{"formula": "ordered AgGa0.5Al0.5O2", "sg": "P-3m1", "xc": "GW (G₀W₀@PBE)", "calculated direct band gap [eV]": 3.303}
{"formula": "HfNbNi2", "sg": "P4/mmm", "case": "at 6 GPa", "xc": "GGA-PBE", "density of states at the Fermi level [states/eV per atom]": 1.024}
{"formula": "Sc3In2AlN6", "sg": "P3m1", "xc": "GGA-PBE", "formation enthalpy [eV atom⁻¹]": -0.97}
{"formula": "Ga2Sn", "sg": "P63/mmc", "xc": "LDA", "remark": "doubtful: it includes the strain energy of another functional's geometry", "formation enthalpy [eV atom⁻¹]": 0.05}